DFT results

Mg4ZnO5 [I4/m]; G₀W₀@r²SCAN, before the exciton; calculated band gap by G0W0, before the exciton: 6.27 eV
La2WO6 [I-42m]; G₀W₀@r²SCAN, before the exciton; calculated band gap by G0W0, before the exciton: 6.43 eV
Be2(BO3)F [R-3c, no. 167]; G₀W₀@r²SCAN, before the exciton; calculated band gap by G0W0, before the exciton: 10.05 eV
Rb3YF6 [I4/mmm, no. 139]; G₀W₀@r²SCAN, before the exciton; calculated band gap by G0W0, before the exciton: 9.38 eV
orthorhombic CaHfO3; G₀W₀@r²SCAN, before the exciton; calculated band gap by G0W0, before the exciton: 6.88 eV
RbLiP2O6 [Fdd2, no. 43]; G₀W₀@r²SCAN, before the exciton; calculated band gap by G0W0, before the exciton: 9.10 eV
MgIn2C2 [P-3m1]; G₀W₀@r²SCAN, before the exciton; calculated band gap by G0W0, before the exciton: 0.40 eV
RaSiO3 [P-1, no. 2]; G₀W₀@r²SCAN, before the exciton; calculated band gap by G0W0, before the exciton: 6.56 eV
C6H5OF [P21, no. 4]; G₀W₀@r²SCAN, before the exciton; calculated band gap by G0W0, before the exciton: 6.65 eV
KSnS3 [P-1, no. 2]; G₀W₀@r²SCAN, before the exciton; calculated band gap by G0W0, before the exciton: 2.82 eV
BaB4S7 [Pmn21, no. 31]; G₀W₀@r²SCAN, before the exciton; calculated band gap by G0W0, before the exciton: 4.25 eV
SrTe2 [I4/mcm, no. 140]; G₀W₀@r²SCAN, before the exciton; calculated band gap by G0W0, before the exciton: 1.33 eV
C9H11O2N3S [Cc, no. 9]; G₀W₀@r²SCAN, before the exciton; calculated band gap by G0W0, before the exciton: 4.44 eV
Zn4BeS5 [I-4, no. 82]; G₀W₀@r²SCAN, before the exciton; calculated band gap by G0W0, before the exciton: 4.23 eV
tetragonal SrWO4; G₀W₀@r²SCAN, before the exciton; calculated band gap by G0W0, before the exciton: 7.06 eV
SrB2Se4 [I422, no. 97]; G₀W₀@r²SCAN, before the exciton; calculated band gap by G0W0, before the exciton: 3.12 eV
C13H7NF4 [P-1]; G₀W₀@r²SCAN, before the exciton; calculated band gap by G0W0, before the exciton: 4.71 eV
monoclinic MgWO4; G₀W₀@r²SCAN, before the exciton; calculated band gap by G0W0, before the exciton: 5.41 eV
Cd2WMoO8 [I-4, no. 82]; G₀W₀@r²SCAN, before the exciton; calculated band gap by G0W0, before the exciton: 4.53 eV
Al4GeO8 [C2/m]; G₀W₀@r²SCAN, before the exciton; calculated band gap by G0W0, before the exciton: 7.28 eV
HfZrO4 [P21/c, no. 14]; G₀W₀@r²SCAN, before the exciton; calculated band gap by G0W0, before the exciton: 5.90 eV
BaGa2SiS6 [P1]; G₀W₀@r²SCAN, before the exciton; calculated band gap by G0W0, before the exciton: 4.50 eV
C14H12N4S2F2 [P-1]; G₀W₀@r²SCAN, before the exciton; calculated band gap by G0W0, before the exciton: 5.23 eV
CaAlSiH [P3m1]; G₀W₀@r²SCAN, before the exciton; calculated band gap by G0W0, before the exciton: 1.17 eV